DFT results

formula	space group	case	method	remark	isotropic HFCC of titanium-47 [MHz]	titanium-47 axial hyperfine parameter b, defined by A∥ = a + 2b [MHz]
rutile titanium(IV) oxide	P4₂/mnm	Fe at the Ti position, charge 0, spin 2, about D2h symmetry, nucleus: Ti with 6 O at 1.93 to 1.99 Å, 2.9 Å from the atom with the most spin, mean of 2 alike	PBEsol on HSE06 geometries	hardly checked against measurements for such a metal	-2.27	-0.36